Computed values

- single Ga dopant replacing a host atom 2.3 Å under the Pd(111) surface: RPBE on rescaled rev-vdW-DF2 geometries (remark: the same calculation in rev-vdW-DF2 missed its lab check on pure metals) substitution energy (Ga taken from gaseous GaH3 minus 3/2 H2, Pd returned to solid Pd) -3.31 eV, segregation energy (from the like site 4.5 Å deep, negative if this site is favored) -0.09 eV
- single Sn dopant replacing a host atom 4.0 Å under the Rh(110) surface: rev-vdW-DF2 (remark: this method missed its lab check on pure metals) substitution energy (Sn taken from solid α-Sn, Rh returned to solid Rh) -0.60 eV